## A15 V₃Ge (Pm-3n), As(Ge), 12.5% As doping
DFT-PBE results
remark: doubtful
density of states within about 0.4 eV of the Fermi level: 1.085 states/eV per atom

## Ag₆InSn (P4/mmm), V(In)×, 32-atom simulation cell
RPBE results
remark: doubtful
density of states within about 0.4 eV of the Fermi level: 0.293 states/eV per atom

## silver tin diselenide (R-3m)
revPBE+SOC results
density of states within about 0.4 eV of the Fermi level: 0.260 states/eV per atom

## CuSn₃O₄ (P4mm)
DFT (LDA) results
remark: doubtful
density of states within about 0.4 eV of the Fermi level: 0.199 states/eV per atom